Calculated properties

Calculations on B-site Na in cubic boron monoarsenide in F-43m with DD-RSH-CAM yield a distance from the Na atom to its nearest neighbour, B (charge -2) of 2.30 Å and a displacement of the Na atom from the lattice site (charge -2) of 1.72 Å.
Calculations on interstitial Na in BN in F-43m with HSE06 (remark: this charge state isn't settled) yield a distance from the Na atom to its nearest neighbour, B (charge -1) of 1.80 Å.
With HSE06, we obtain for a Na interstitial in B4C (tetraboron carbide) in Cm (remark: this charge state isn't settled) a distance from the Na atom to its nearest neighbour, B (charge -1) of 2.00 Å.